{"compound": "hexagonal I2Mg", "space_group": "P63mc, #186", "method": "r2SCAN+D3(BJ)", "wavenumber of the lowest-lying optical phonon at the Brillouin zone centre (negative if imaginary) [1/cm]": 17.05, "lattice thermal conductivity (κ_xx + κ_yy + κ_zz)/3 at room temperature [W m-1 K-1]": 2.632, "lattice thermal conductivity perpendicular to the c axis at room temperature [W m-1 K-1]": 3.713, "isotropic average of the lattice thermal conductivity tensor at room temperature in the absence of isotopic disorder [W m-1 K-1]": 2.634}
{"compound": "monoclinic Br4F4Pb3Sn", "space_group": "Cm, #8", "system": "uniaxial strain ε = -0.8% along [010]", "method": "DD-RSH-CAM+SOC", "computed energy gap [eV]": 3.46}
{"compound": "orthorhombic AlCoCuTi", "space_group": "Pmm2, #25", "method": "SOGGA", "cell volume per atom [Å^3/atom]": 12.7}
{"compound": "rhombohedral Ge4Si3Sn", "space_group": "R3m, #160", "method": "PBEsol", "remark": "without LO-TO splitting", "top zone-centre optical mode [1/cm]": 392}